the reaction ZrCl4* + Al* → ZrCl3* + AlCl* on Al-terminated D023-ZrAl3(110) was studied in harmonic transition-state theory on optB88-vdW//rev-vdW-DF2 (remark: the same calculation in rev-vdW-DF2 missed its lab check on barriers; the saddle is only one stage's, and another may be higher; the barrier may be too low, as DFT didn't follow the whole path; DFT didn't follow the whole path), where its log10 k<sub>fwd</sub> (s⁻¹ per site, unit coverages) at 200 °C equals 1.4, its log10 k<sub>fwd</sub> (s⁻¹ per site, unit coverages) at 300 °C equals 3.4, its log10 k<sub>fwd</sub> (s⁻¹ per site, unit coverages) at 400 °C equals 4.8 and its log10 of the reverse rate coefficient in s⁻¹ per surface site at 300 °C, for unit coverages of the reacting species equals 9.4.
Within r2SCAN+rVV10, the reaction Ga-O + HF → Ga-F + H-O of one molecule with one Ga-O bond in Ga<sub>2</sub>O<sub>3</sub> in non-crystalline form (single reaction site picked for a low TS: breaking bond 1.84 Å, first shell of attacked Ga 4 O, first shell of leaving O 3 Ga, angles to the bond at leaving atom 94° and 118°) (remark: a learned potential made the glass; the attacked bond doesn't fully break) is found to have a ZPE correction to the TS energy (relative to the gas-phase molecule and the empty glass) of 0.00 eV.